rock-salt lithium fluoride (100)/cubic scandium fluoride (100) heterojunction / r2SCAN+rVV10 with HSE06 band edges / valence band offset E$_v$(LiF) − E$_v$(ScF$_3$): 2.90 eV / conduction band offset E$_c$(LiF) − E$_c$(ScF$_3$): 5.96 eV
titanium dioxide (112) (I4$_1$/amd) deposited on M'-GdTaO$_4$(001), fit 2 / r2SCAN+rVV10 / ideal work of separation: 2.02 J/m² / minimum interfacial distance: 1.97 Å / interfacial dipole: 0.606 eV